DFT results

formula  case  theory  remark  lower limit of log10 of the uptake rate on Cu(111) over that on bare HfO2 (150 °C)  lower limit of log10 of the uptake rate on Cu(111) over that on bare HfO2 (250 °C)  lower limit of log10 of the uptake rate on Cu(111) over that on bare HfO2 (350 °C)  upper limit of log10 of the uptake rate on Cu(111) over that on bare HfO2 (150 °C)  upper limit of log10 of the uptake rate on Cu(111) over that on bare HfO2 (250 °C)  upper limit of log10 of the uptake rate on Cu(111) over that on bare HfO2 (350 °C)
bare Cu(111) versus bare amorphous HfO2  initial uptake of HfCl4 after the inhibitor (dimethylamino)trimethylsilane (100 Pa; a full layer wherever it stays), under 10 Pa of precursor  transition-state theory on rev-vdW-DF2//r²SCAN+rVV10 (no better than guessing on published processes)  this method missed its lab check on sticking probabilities; first steps on ideal surfaces, not a film's selectivity; one patch of a glass that a learned potential made; the limits are for a further step that takes 1 s or no time; this approach missed its lab check on selectivity; uptake on bare HfO2 may be too high  -8.8  -10.2  -11.1  0.0  0.0  -0.1